According to LDA, Ag6AsPS8 in No. 6 has a hole mass (harmonic mean over directions) of 0.796 m_e.